When an In atom (neighbours O at 2.02, 2.08, 2.10, 2.27 and 2.35 Å; nearest metal In at 3.28 Å; 6.81 Å from the defect) at an O vacancy holding one H (charge 0; as H on metal; the missing O was bonded to 2 In and 1 Zn; nearest metals In at 1.8 Å, In at 2.0 Å, In at 2.6 Å, Ga at 3.2 Å and Ga at 3.3 Å) in InGaZnO4 (amorphous, quench rate = 270 K/ps) is calculated with HSE06 on r2SCAN geometries (remark: a learned potential made the glass; this form is never the stable one in HSE06), the site-projected s spin magnetisation (PAW sphere) is 0.002 electrons, the atomic p spin population (PAW sphere) is 0.001 electrons and the local d spin magnetization in the PAW sphere is 0.000 electrons.